Computed values

r²SCAN+rVV10 run on α-cristobalite SiO2(101) with 4.9 single silanols per nm², Hf atom (in Cl2HHfO; bonded to O and 2 Cl, and to 2 O of the surface) of the adsorbed product of the step O-HfCl3* + H2O → O-HfCl2(OH)* + HCl (earlier: HfCl4 binds at O-H and loses Cl as HCl), coverage 0.61 per nm² (remark: the product may have lower forms) finished: internuclear distance of the hafnium-oxygen bond = 1.99 Å, distance from Hf to its nearest bonded Cl neighbour = 2.34 Å, longest Hf-Cl bond distance = 2.39 Å, shortest adsorbate–surface Hf–O distance = 1.92 Å, longest Hf–O(surf) bond length = 2.32 Å, Δz above the uppermost heavy atom of the adsorbate-free surface = 1.2 Å